DFT (PBE) run on MAX-phase GaMo2C, boron at the carbon position, 25% B-doped, at a (0001) biaxial strain of -0.75% (ordered structure's axes) finished: DOS within ~0.4 eV of EF = 0.565 states/eV per atom
DFT (PBE) run on Al2Hf3Ca3C2 (space group P-4m2, no. 115) finished: DOS within ~0.4 eV of EF = 0.402 states/eV per atom
SCAN run on CoNiSi4 (space group R-3m), Mn substituting for Co, 1 in 4 finished: DOS within ~0.4 eV of EF = 0.277 states/eV per atom
DFT (r2SCAN) run on MoHfN2 (space group P-6m2, no. 187), neutral nitrogen vacancy, periodic cell with 36 atoms finished: DOS within ~0.4 eV of EF = 0.417 states/eV per atom
DFT (PBE) run on Ba2Mg3Zr2Co2 (space group P2/m) finished: DOS within ~0.4 eV of EF = 0.874 states/eV per atom
DFT (PBEsol) run on Si4CGe3 (space group R3m, no. 160) finished: DOS within ~0.4 eV of EF = 0.114 states/eV per atom
DFT (r2SCAN) run on Ni6GeSi5 (space group Pm) finished: DOS within ~0.4 eV of EF = 0.274 states/eV per atom
DFT (PBEsol) run on InNiLiMg (space group I-4m2, no. 119) finished: DOS within ~0.4 eV of EF = 0.401 states/eV per atom, mixing enthalpy with respect to Fm-3m MgNi2In and Fm-3m MgLi2In = -36.92 meV/atom
DFT (PBEsol) run on delta′-NbN (space group P63/mmc), Ti substituting for Nb, 12.5% Ti finished: DOS within ~0.4 eV of EF = 0.281 states/eV per atom
BLYP run on beta-tin Si, (001) surface plane, 6.6 Å thick finished: DOS within ~0.4 eV of EF = 0.407 states/eV per atom
DFT (PBE) run on TaYBe2Si2 (space group P-3m1, no. 164) finished: DOS within ~0.4 eV of EF = 0.215 states/eV per atom
DFT (PBE) run on InPd (space group P4/mmm, no. 123), mercury at the indium position, doped with 25% mercury and biaxially strained by +1% in the (001) plane finished: DOS within ~0.4 eV of EF = 0.414 states/eV per atom
DFT (PBE) run on ReMo3S8 (space group Pmm2, no. 25) finished: DOS within ~0.4 eV of EF = 0.241 states/eV per atom
DFT (r2SCAN) run on Cu3AgTa2 (space group P3m1, no. 156), neutral silver-on-tantalum antisite defect (next to 6 Cu and 6 Ta), periodic cell with 24 atoms finished: DOS within ~0.4 eV of EF = 0.528 states/eV per atom
optB88-vdW run on S (space group Pm-3m, no. 221) finished: DOS within ~0.4 eV of EF = 0.519 states/eV per atom
DFT (PBE) run on Nb4P4Se3S (space group C2, no. 5) (remark: doubtful: the average over energy may be far from the value at the Fermi level itself, and can even change the other way) finished: DOS within ~0.4 eV of EF = 0.506 states/eV per atom
GFN1-xTB (tight binding) run on diamond-cubic Ge (space group Fd-3m) finished: DOS within ~0.4 eV of EF = 0.060 states/eV per atom, modulus of rigidity (Hill average) = 33.24 GPa, Hill-averaged Young's modulus = 86.01 GPa, C11 = 104.4 GPa, C12 = 51.99 GPa, C44 = 38.97 GPa [measured: shear modulus = 55.7 GPa (isotropic average), Young's modulus = 131.1 GPa (298 K), C11 = 128.35 GPa (single crystal, 298 K), C12 = 48 GPa (cubic, single crystal, 298 K), C44 = 67.2 GPa (single crystal)]
DFT (r2SCAN) run on pyrite-type PtSb2, bismuth at the antimony position, dopant: Bi, 6.25% finished: DOS within ~0.4 eV of EF = 0.149 states/eV per atom
DFT (r2SCAN) run on CoSe (space group P-3m1, no. 164) finished: DOS within ~0.4 eV of EF = 0.784 states/eV per atom
DFT (PBE) run on ordered Ta0.5Nb0.5Al3 (space group P4/mmm, no. 123), zinc at the aluminum position (next to 8 Al and 4 Ta), dopant: Zn, 16.7% finished: DOS within ~0.4 eV of EF = 0.303 states/eV per atom
r2SCAN+rVV10 run on W2TiCN2 (space group P-6m2, no. 187), manganese at the tungsten position, site fraction 1/8 (remark: doubtful) finished: DOS within ~0.4 eV of EF = 0.283 states/eV per atom
DFT (PBE) run on Pt2Si (space group I4/mmm), Sb substituting for Si, 1 in 8 finished: DOS within ~0.4 eV of EF = 0.252 states/eV per atom
DFT (PBE) run on Ti4C3N (space group R-3m, no. 166), chlorine at the nitrogen position, site fraction 1/4 finished: DOS within ~0.4 eV of EF = 0.274 states/eV per atom
DFT (PBEsol) run on Al2Ni (space group P-3m1, no. 164), cadmium at the aluminum position, dopant: Cd, 12.5% finished: DOS within ~0.4 eV of EF = 0.447 states/eV per atom